compound & space group & system & theory & result \\
\hline
calcium orthostannate (Ca2SnO4) & Pbam, no. 55 & substitutional iridium on the tin site, substitution level 1/4 & r2SCAN+D3(BJ)-ATM & cell spin magnetic moment 1 Bohr magnetons; maximum local spin moment 0.567 Bohr magnetons \\
Rb2PdSe2 & Immm & - & HSE06 hybrid DFT & bulk modulus B 28 GPa \\